Simulation summary

formula, symmetry, functional, remark, excess enthalpy over a mechanical mixture of Fm3̄m ZnO and Fm3̄m CuO [meV/atom]
Zn₃CuO₄, Pm3̄m, HSE06+D3(BJ), doubtful: the cell and its end members may not have kept one structure, -2.174